First-principles data

DFT (PBEsol) predicts that Pt8Ni in I4/mmm has a bulk modulus B0 of 280 GPa.
DFT (PBEsol) predicts that Ta4W5 in P-3m1, #164 has a bulk modulus B0 of 272 GPa.
DFT (PBEsol) predicts that InO3Si in P-31m, #162 has a bulk modulus B0 of 124 GPa.
optB86b-vdW predicts that GeNiRu2Si2 in P4/mmm, #123 has a bulk modulus B0 of 216 GPa.
PET-MAD-S 1.6 (machine-learned potential) gives Ca2Rh3Zn in R-3m, #166 a bulk modulus B0 of 118 GPa.
SevenNet-l3i5 (machine-learned potential) gives Sc2Se3 in R-3, #148 a bulk modulus B0 of 47 GPa.
PET-OMat-S (machine-learned potential) predicts that Ru2SnY3 in P4/mmm, #123 has a bulk modulus B0 of 86 GPa.
DFT (PBEsol) predicts that H5RhSr2 in I4mm, #107 has a bulk modulus B0 of 44 GPa.
DFT (PBEsol) gives Ge2In2La2O in I4/mmm, #139 (constrained to the La2Y2Ge2O lattice) a bulk modulus B0 of 58 GPa.
PET-OMat-S (machine-learned potential) predicts that Cu6Ni in R-3, #148 has a bulk modulus B0 of 153 GPa.
PET-MAD-S 1.6 (machine-learned potential) predicts that F5InMg in Immm, #71 has a bulk modulus B0 of 87 GPa.
PET-OMat-S+D3(BJ) (machine-learned potential) predicts that Cd2MgTe7Zn4 in R3m, #160 has a bulk modulus B0 of 43 GPa.
EAM (force field) predicts that W2PtAl3 in R-3m (remark: doubtful: it relaxed to a cell whose proportions differ from the given one's by over 8%) has a bulk modulus B0 of 200 GPa.
SevenNet-l3i5 (machine-learned potential) predicts that InLu4Pd5 in P4/mmm, #123 has a bulk modulus B0 of 102 GPa.
MACE-MPA-0 (machine-learned potential) predicts that AlLuMn in Imma, #74 has a bulk modulus B0 of 79 GPa.
r2SCAN meta-GGA gives FeCo2Ni in P4/mmm (on the lattice of WCo2Ni) a bulk modulus B0 of 166 GPa.
PET-MAD-S 1.6 (machine-learned potential) gives wurtzite-derived Mg2N3P a bulk modulus B0 of 153 GPa.
r²SCAN+D3(BJ) predicts that LaBr3 in R-3 (on the lattice of YBr3) has a bulk modulus B0 of 17 GPa.
HSE06 hybrid DFT gives MgLa2CoC in P4/mmm a bulk modulus B0 of 79 GPa.
PET-OMAD-S (machine-learned potential) gives AlN4ScY2 in Cmmm, #65 a bulk modulus B0 of 173 GPa.
HSE06 hybrid DFT predicts that C2Sc2Ta in C2/c, #15 has a bulk modulus B0 of 154 GPa.
PET-OMat-S (machine-learned potential) predicts that PbSe2Sn2Te in Cmc2_1, #36 has a bulk modulus B0 of 25 GPa.
PET-OMat-S (machine-learned potential) gives Au4Ni3 in I4/mmm, #139 a bulk modulus B0 of 154 GPa.
PET-OMat-S (machine-learned potential) predicts that FK3S in Pm-3m, #221 has a bulk modulus B0 of 23 GPa.